Calculated properties

According to optB88-vdW//rev-vdW-DF2, cyclo[CCHCH(O)CHCHCH]* on Ir(111) (remark: the same calculation in rev-vdW-DF2 missed its lab check) has a formation energy (against H2O(g), CH4(g) and H2(g)) of 6.18 eV.
At the HISS level, interstitial H near the interface of GeO2 on Ge(001) (1.7 Å into the amorphous GeO2 from interface 1, bonded to 1 O at charge +1, bonded to 1 H at charge -1, Fermi level at the VBM of Ge, against H2 molecules) (remark: one site in one model; the H stays a proton, with its electrons on the stack's own atoms; not checked against measurements) shows a formation energy (charge 0) of 0.82 eV.
At the r²SCAN+rVV10 level, an O vacancy near the interface of amorphous HfO2 on monolayer MoS2 (5.2 Å into the amorphous HfO2 from interface 1, at a site bonded to 4 Hf, Fermi level at the VBM of monolayer MoS2, against O2 molecules) (remark: one site in one model; a nearby site is lower; a lower state of another sort isn't counted; not converged with the cell's size; a lower structure may be missing; not checked against measurements) shows a formation energy (charge +2) of 1.39 eV.
According to HISS, an O vacancy with one H inside, in amorphous GaZnO (cation ratio Ga:Zn = 1:1) (site average, EF at the conduction-band edge, referenced to ½O2 and ½H2) (remark: a learned potential made the glass; not checked against measurements) has a formation energy (charge +1) of 4.56 eV.
According to r²SCAN, F at an interstitial site in amorphous In-Ga oxide (In:Ga = 1:1 at. ratio) (fluoride site in the -1 state, F bound to 2 In (2.16, 2.18 Å), EF at the CB edge, ref. ½F2) (remark: a learned potential made the glass; not checked against measurements; one site in one model; includes a lasting rearrangement of the glass) has a formation energy (charge -1) of -3.28 eV.
According to r²SCAN, interstitial hydrogen near the interface of a pseudomorphic Si0.5Ge0.5 layer on Si(001) (1.4 Å into the Si0.5Ge0.5 from interface 1, bonded to 1 Ge + 1 Si at charge +1, bonded to 1 Si at charge -1, Fermi level at the VBM of Si0.5Ge0.5, against H2 molecules) (remark: one site in one model; its depth differs with its charge; not checked against measurements) has a formation energy (charge +1) of 1.53 eV.
At the RPBE//rev-vdW-DF2 level, Ru(acac)(CO)2 adsorbed on the Ru(10-11) surface (acac: acetylacetonate) (remark: the same calculation in rev-vdW-DF2 missed its lab check) shows a formation energy (against Ru(s), CH4(g), H2O(g) and H2(g)) of 8.87 eV.
At the r²SCAN+rVV10//rev-vdW-DF2 level, MoO(OH)Cl on Mo/N-terminated β-Mo2N(001) (remark: the same calculation in rev-vdW-DF2 missed its lab check) shows a formation energy (against Mo(s), HCl(g), H2O(g) and H2(g)) of -4.01 eV.
According to r²SCAN+rVV10//rev-vdW-DF2, Ir(cyclo[C(CHCH3)CHCHCHCH])(cod) adsorbed on Si-terminated IrSi(011) (axes b < a < c) (cod: 1,5-cyclooctadiene) (remark: the same calculation in rev-vdW-DF2 missed its lab check; some starts fell apart, so it may be short-lived) has a formation energy (against Ir(s), CH4(g) and H2(g)) of 14.61 eV.
At the HSE06 level, F on O's site in amorphous In-Ga-Zn oxide (In:Ga:Zn = 2:1:1) (at an O site originally bonded to Ga at 1.84 Å, Zn at 1.86 Å, In at 2.14 Å, Fermi level at the conduction band minimum, against ½F2 and ½O2) (remark: a learned potential made the glass; not checked against measurements; one site in one model; includes a lasting rearrangement of the glass) shows a formation energy (charge +1) of -1.34 eV.
At the rev-vdW-DF2 level, cyclo[CCHCHCHCH] adsorbed on Al/Sc-terminated Al3Sc(111) precovered with 10.3 N per nm² (surface cell area 1.16 nm²) (remark: this method missed its lab check on clean surfaces; the surface itself rearranges; may include a further rebuilding of the surface) shows a formation energy (against CH4(g) and H2(g)) of 4.10 eV and a change in adsorption energy from the clean surface (positive if weaker) of -0.79 eV.
According to HSE06 (relaxed in HSE06), fluorine substituting for oxygen in amorphous Ga2O3 (O site originally coordinated by three Ga at 1.82, 1.84 and 1.89 Å, Fermi level at the CBM, relative to ½F2 and ½O2) (remark: a learned potential made the glass; not checked against measurements; one site in one model) has a formation energy (charge +1) of 0.72 eV.
According to HISS, an interstitially incorporated N2 molecule in underdense amorphous InGaZnO4 (density 5.53 g cm⁻³) (avg. of sites next to voids, EC − EF = 0, ref. N2(g)) (remark: a learned potential made the glass; not checked against measurements; without dispersion) has a formation energy (charge 0) of 0.50 eV.
At the HISS level, O vacancy in the vicinity of the a-SiO2/a-Al2O3 interface (0.5 Å inside amorphous Al2O3 from interface 2, site with 3 bonds to Al, EF set at EV of amorphous Al2O3, exchange with O2 molecules) (remark: one site in one model; not checked against measurements) shows a formation energy (charge 0) of 6.26 eV.
At the RPBE//rev-vdW-DF2 level, H(ads) on Mo(110) with an existing CH2CHCH2 coverage of 1.8 nm⁻² (surface cell area 1.12 nm²) (remark: the same calculation in rev-vdW-DF2 missed its lab check on clean surfaces) shows a formation energy (against H2(g)) of -0.63 eV and a change in adsorption energy from the clean surface (positive if weaker) of -0.05 eV.
At the rev-vdW-DF2 level, Ni(PF3)3 on Ni/Si-terminated NiSi(111) with 13.0 preadsorbed Si atoms per nm² (surface cell area 1.54 nm²) (remark: this method missed its lab check on clean surfaces; the search may have missed a lower arrangement of the layer) shows a formation energy (against Ni(s), HF(g), PH3(g) and H2(g)) of -6.81 eV and a change in adsorption energy from the clean surface (positive if weaker) of 0.16 eV.